Formula, Symmetry, Case, Functional, net magnetic moment μ [Bohr magnetons per atom]
Mn₂VTiB₂, #42, shear strain of +4.5% between the [010] and [100] directions, r2SCAN meta-GGA, 0.48